Compound	Theory	Theoretical lower sheet's gap [eV]	Theoretical upper sheet's gap [eV]
WSi2N4/MgAl2S4 van der Waals heterostructure	HSE06 with r2SCAN's spin-orbit shift	3.02	2.73